Computed values

NaAuS (sodium gold sulfide) (#194)
functional: r2SCAN
lattice constant a: 4.234 Å
lattice constant c: 7.974 Å